Simulation summary

4H-SiC, As on the C site (As_C), 4H phase, 1×10²⁰ cm⁻³ defects on C h sites, charge state +1, without free-carrier scattering
functional: HSE06 (partly with r2SCAN force constants) + T-matrix and Boltzmann transport
remark: the same calculation in r2SCAN missed its lab check on dopants that give free carriers
mean phonon-defect scattering rate at 2 THz (mass perturbation only): 0.41 ns⁻¹
mean phonon-defect scattering rate at 3 THz (mass perturbation only): 2.6 ns⁻¹
mean phonon-defect scattering rate at 4 THz (mass perturbation only): 12 ns⁻¹
mean phonon-defect scattering rate at 6 THz (mass perturbation only): 200 ns⁻¹
mean phonon-defect scattering rate at 8 THz (mass perturbation only): 110 ns⁻¹
mean phonon-defect scattering rate at 12 THz (mass perturbation only): 62 ns⁻¹